{"compound": "MoSe2", "space_group": "P42/mnm", "method": "DFT (PBEsol)", "lowest optical phonon frequency at Γ (imaginary shown as negative) [1/cm]": -46.76}